Computed values

Ta4Mo3Pt (Pmmm)
functional: r2SCAN
partial DOS of Ta 5d states at EF per eV and Ta atom: 0.38
partial DOS of Mo 4d states at EF per eV and Mo atom: 0.51
partial DOS of Pt 5d states at EF per eV and Pt atom: 0.31

tetragonal SrCrNiAs2 (I-4m2, #119)
functional: r2SCAN
resistivity × MFP, worst axis: 36.3 ×10⁻¹⁶ Ω m²
spin polarization of the current: 100 %

monoclinic ordered RbBr0.4Cl0.6 (C2/m, #12)
functional: r²SCAN+rVV10
number of 4p electrons per rubidium atom in filled states: 6.0
VBM-referenced center of mass of the occupied Rb 4p partial DOS: -8.64 eV
number of 4p electrons per bromine atom in filled states: 5.8
VBM-referenced center of mass of the occupied Br 4p partial DOS: -0.42 eV
number of 3p electrons per chlorine atom in filled states: 5.8
VBM-referenced center of mass of the occupied Cl 3p partial DOS: -0.51 eV

La12MgAl3 (P4/mmm)
functional: r2SCAN
CIELAB lightness L*: 87
CIELAB a* (+ red, − green): -1
yellowness (b*): 3
C* (CIELAB color): 3

monoclinic Sc5GeSe5 (C2/m, #12)
functional: r2SCAN
number of 4p electrons per selenium atom in filled states: 4.8
occupied Se 4p band centre relative to EF: -4.09 eV

triclinic C20H20N6O8Zn (P-1, #2)
functional: r²SCAN+rVV10 shifted to the HSE06 gap
RI at 589 nm (vibration direction 12° from b): 1.56
refractive index at 589 nm for light polarized at 27° to a: 1.93
refractive index at 589 nm at 26° to the c axis: 2.12

orthorhombic La3Pd2Pt2Ge4 (Immm, #71)
functional: r2SCAN
R at λ = 450 nm: 38 %
R at λ = 550 nm: 37 %
R at λ = 633 nm: 44 %
R at λ = 650 nm: 45 %

SrMgZn2Ga2 (P-3m1)
functional: r2SCAN
bulk modulus B: 55 GPa

orthorhombic Sc6Fe2Cu (Immm, #71)
functional: r2SCAN
magnetization: 0.085 T
spin polarization at EF: -14 %

tetragonal Ni5GeAs (P4/mmm, #123)
functional: r2SCAN
volume per atom: 11.9 Å³ per atom

rhombohedral Na3Ni3IO8 (R-3m, #166)
functional: r²SCAN+U
number of 3d electrons per nickel atom in filled states: 8.2
VBM-referenced center of mass of the occupied Ni 3d partial DOS: -3.13 eV
number of 5p electrons per iodine atom in filled states: 1.4
VBM-referenced center of mass of the occupied I 5p partial DOS: -7.81 eV
number of 2p electrons per oxygen atom in filled states: 5.1
VBM-referenced center of mass of the occupied O 2p partial DOS: -3.58 eV

cubic La2RuGa6 (Fm-3m, #225)
functional: r2SCAN
absorption cross section per unit volume of a small sphere in water from 400 to 700 nm: 12 μm²/μm³
absorption cross section per unit volume of a small sphere in water from 700 to 1350 nm: 5.8 μm²/μm³

tetragonal Nb5Ir4Ga (P4/mmm, #123)
functional: r2SCAN
intraband plasma frequency: 5.89 eV
Fermi-surface rms average of vF: 5.29 ×10⁵ m/s
figure of merit ρ0λ: 7.99 ×10⁻¹⁶ Ω m²
ħω_p,min: 4.91 eV
maximum plasma energy ħω_p: 6.33 eV
figure of merit ρλ along the optimal transport axis: 6.63 ×10⁻¹⁶ Ω m²

triclinic C14H26Cl4Hg2N2O4P2S2 (P-1, #2)
functional: HSE06
calculated smallest direct gap: 3.32 eV
calculated electronic band gap Eg with SOC included: 3.33 eV
calculated minimum vertical band gap in the presence of SOC: 3.33 eV

cubic K2NaIrH6 (Fm-3m, #225)
functional: r2SCAN
number of 3p electrons per potassium atom in filled states: 6.0
VBM-referenced center of mass of the occupied K 3p partial DOS: -12.51 eV
number of 5d electrons per iridium atom in filled states: 8.1
VBM-referenced center of mass of the occupied Ir 5d partial DOS: -0.93 eV
number of 1s electrons per hydrogen atom in filled states: 1.3
VBM-referenced center of mass of the occupied H 1s partial DOS: -2.32 eV

hexagonal Ba3Ru2TaO9 (P63/mmc, #194)
functional: r2SCAN
number of 2p electrons per oxygen atom in filled states: 5.0
occupied O 2p band centre relative to EF: -4.20 eV

cubic Ra2NbMoO6 (Fm-3m, #225)
functional: r²SCAN+U
number of 4d electrons per niobium atom in filled states: 2.7
VBM-referenced center of mass of the occupied Nb 4d partial DOS: -4.81 eV
number of 4d electrons per molybdenum atom in filled states: 4.1
VBM-referenced center of mass of the occupied Mo 4d partial DOS: -3.13 eV
number of 2p electrons per oxygen atom in filled states: 5.1
VBM-referenced center of mass of the occupied O 2p partial DOS: -3.50 eV

monoclinic YbSiO2(OH)2 (P21/c, #14)
functional: r²SCAN+rVV10
number of 5d electrons per ytterbium atom in filled states: 0.7
VBM-referenced center of mass of the occupied Yb 5d partial DOS: -7.66 eV
number of 4f electrons per ytterbium atom in filled states: 13.9
VBM-referenced center of mass of the occupied Yb 4f partial DOS: -0.10 eV
number of 1s electrons per hydrogen atom in filled states: 0.1
VBM-referenced center of mass of the occupied H 1s partial DOS: -9.14 eV

CoSbSe (P213)
functional: r2SCAN
average QTAIM atomic volume of Co: 12.2 Å3
average QTAIM atomic volume of Sb: 21.1 Å3
average QTAIM atomic volume of Se: 20.9 Å3

Cu3Ga7Se12 (Cm)
functional: r2SCAN
partial DOS of Cu 3d states at EF per eV and Cu atom: 0.051
partial DOS of Ga 4s states at EF per eV and Ga atom: 0.002
partial DOS of Ga 4p states at EF per eV and Ga atom: 0.002
partial DOS of Se 4p states at EF per eV and Se atom: 0.017

monoclinic Ca2Co2Si2C (C2/m, #12)
functional: r2SCAN
volume per atom: 15.6 Å³ per atom

hexagonal ordered K2NaSb0.5As0.5 (P-6m2, #187)
functional: r²SCAN+rVV10
Sb-site Vzz: 3.30 ×10²¹ V/m²
η of the EFG at Sb: 0.00
absolute value of the nuclear quadrupole coupling constant of antimony: 43.4 MHz
highest nuclear quadrupole resonance frequency of antimony: 13.0 MHz
As-site Vzz: -1.68 ×10²¹ V/m²
η of the EFG at As: 0.00

zircon-type ZrSiO4
functional: r2SCAN
average electron effective mass: 3.40 m_e

rhombohedral Mg2BiS (R-3m, #166)
functional: r2SCAN
bulk modulus B: 58 GPa

LaPtAs (I41md)
functional: r2SCAN
La-site Vzz: -1.98 ×10²¹ V/m²
η of the EFG at La: 0.35
absolute value of the nuclear quadrupole coupling constant of lanthanum: 9.88 MHz
highest nuclear quadrupole resonance frequency of lanthanum: 2.09 MHz
As-site Vzz: -8.47 ×10²¹ V/m²
η of the EFG at As: 0.31

hexagonal Y3Pt2Zn3 (P-62m, #189)
functional: r2SCAN
mean Bader effective charge QB of Y: 1.69 e
mean Bader effective charge QB of Pt: -1.85 e
mean Bader effective charge QB of Zn: -0.46 e

monoclinic Ca3Au3Ga8 (C2/m, #12)
functional: r2SCAN
CIELAB lightness L*: 83
CIELAB a* (+ red, − green): 2
yellowness (b*): 2
C* (CIELAB color): 3

Rb2NiAs2 (Cmcm)
functional: r²SCAN+rVV10
number of 4p electrons per arsenic atom in filled states: 4.0
VBM-referenced center of mass of the occupied As 4p partial DOS: -3.00 eV

orthorhombic Na(NH3)2NH2 (C2221, #20)
functional: r²SCAN+rVV10 shifted to the HSE06 gap
refractive index n (λ → ∞): 1.57
ion-clamped dielectric constant: 2.46
index of refraction at 589 nm: 1.59
double refraction at long wavelengths: 0.084
Δn at 589 nm: 0.101
Abbe coefficient: 37

orthorhombic ordered Rb2AuSb0.5P0.5 (Amm2, #38)
functional: r²SCAN+rVV10
mh* along c: 1.6 m_e
hole effective mass along b: 1.7 m_e
hole effective mass along the a axis: 2.6 m_e

tetragonal Y2Ir3AuGa4 (P-4m2, #115)
functional: r2SCAN
imaginary part of the interband dielectric function at 3 eV: 11
imaginary part of the interband dielectric function at 5 eV: 8.3

Mn3Pd12Cu (P4/mmm)
functional: r2SCAN
DOS at EF: 0.88 per eV per atom